Simulation summary

With HSE06, we obtain for RbInBr2 [P4/mmm] a calculated band gap E_g of 2.3 eV. Calculations on SrCaZnAsP [Cmc2_1] with HSE06 yield a calculated band gap E_g of 1.4 eV. Calculations on cubic ReO3 with r2SCAN yield a calculated band gap E_g of 0.0 eV. Experiment gives it a band gap of 0 eV (metallic, no gap). With HSE06, we obtain for K3Ce2AcSe6 [C2/m] a calculated band gap E_g of 3.1 eV. With r2SCAN, we obtain for CaIn6Bi [Cmmm] a calculated band gap E_g of 0.0 eV. Calculations on LaNi2Sb2 [P4/nmm] with r2SCAN yield a calculated band gap E_g of 0.0 eV. With HSE06, we obtain for Cs2Sc2HfSe6 [C2/m] a calculated band gap E_g of 2.0 eV. Calculations on Ca3Nb4O12F2 [R-3m] with HSE06 yield a calculated band gap E_g of 4.2 eV. With HSE06, we obtain for BaAu2BiP [P2_1/m] a calculated band gap E_g of 0.0 eV. With r²SCAN+rVV10, we obtain for Fr2AuCl5 [I4mm] a calculated band gap E_g of 1.0 eV. Calculations on C12H12Cl4N2Pd [P-1] with r²SCAN+rVV10 yield a calculated band gap E_g of 1.4 eV. With r2SCAN, we obtain for AcBiPa2O8 [Pmmm] a calculated band gap E_g of 2.2 eV. Calculations on C4H16B2N2 [P-1] with HSE06 yield a calculated band gap E_g of 6.9 eV. With HSE06, we obtain for LiHF [Fmmm] a calculated band gap E_g of 9.4 eV. With HSE06, we obtain for Rb3AgS2 [R-3c] a calculated band gap E_g of 3.2 eV. Calculations on K2Zr7Cl18 [P-1] with HSE06 yield a calculated band gap E_g of 1.1 eV. With HSE06, we obtain for C8H8N8S2Zn [P-1] a calculated band gap E_g of 4.8 eV. With HSE06, we obtain for Y5Co2O12 [P1] a calculated band gap E_g of 1.8 eV. With HSE06, we obtain for KPtIO6 [P312] a calculated band gap E_g of 3.9 eV. Calculations on Hf5Ni2Ir [I4/mcm] with r2SCAN yield a calculated band gap E_g of 0.0 eV. With r²SCAN+rVV10, we obtain for BaSn3As3 [R-3] a calculated band gap E_g of 0.0 eV. Calculations on Cs3CaMg2Cl9 [P-3m1] with HSE06 yield a calculated band gap E_g of 6.4 eV. With r2SCAN, we obtain for Mg3Pd2Ga9 [Immm] a calculated band gap E_g of 0.0 eV. Calculations on Fe2BiO [I4_1/amd] with HSE06 yield a calculated band gap E_g of 0.0 eV.